Calculated properties

formula  system  functional  remark  result
substitutional N on the O site in amorphous Ga-Zn-O (Ga:Zn = 1:1)  at an O site originally bonded to Ga at 1.85 Å, Ga at 1.89 Å, Zn at 2.12 Å, Zn at 2.25 Å  HISS  a learned potential made the glass; not checked against measurements, and a related check on crystals missed; one site in one model  transition level below conduction band (+1/-1) 2.04 eV; transition level above valence band (+1/-1) 1.72 eV
oxygen vacancy in amorphous mixed Sn–Zn oxide, metal ratio Sn:Zn = 1:1  mean over 10 sites with 2 Sn + 1 Zn around the O site  HSE06  a learned potential made the glass; not checked against measurements; the RPA puts such levels lower in energy; some of its traps are shallow in r2SCAN, and may ionise in a larger cell  transition level below conduction band (+2/0, after any downhill hop at each charge) -0.15 eV